uncovered (111) face of iridium, surface Ir atom (bonded to 9 Ir, and to Ir of the adsorbate; level with the adsorbate-free surface's top heavy atom; one of 2 alike) beside intact adsorbed (1,3-cyclohexadiene)(methylcyclopentadienyl)iridium, coverage 0.98 per nm² / PBEsol ΔSCF on r2SCAN+rVV10 geometries (remark: its lab check passed, but had no case like this; partly dissociated, with a bond stretched by over 18%) / binding energy of the Ir 4f7/2 photoemission line (zero at the Fermi level, calibrated using one measured line) 60.42 eV / ΔEB(Ir 4f7/2) relative to the substrate line -0.38 eV